First-principles data

compound & symmetry & theory & result \\
\hline
Ba3Ge2Sb2 & Immm & r2SCAN+rVV10 & Ge–Ge nearest-neighbor distance 2.62 Å; distance between the nearest germanium and antimony atoms 2.86 Å; distance between the nearest barium and germanium atoms 3.35 Å; distance between the nearest barium and antimony atoms 3.60 Å \\
trigonal Br6GeRbSc & P312 & r2SCAN+rVV10 & distance between the nearest scandium and bromine atoms 2.65 Å; distance between the nearest germanium and bromine atoms 2.78 Å; distance between the nearest rubidium and bromine atoms 3.36 Å \\